Computed values

Task: estimate the RPBE at r²SCAN's lattice result for Ga on As's site next to S on As's site in zinc-blende GaAs (space group F-43m) (charge +1, Cs symmetry) (remark: the ground state's spin is unsure).
Answer: average S–Ga bond length (4 bonds of the defect S, 64-site supercell, single k-point) 2.463 Å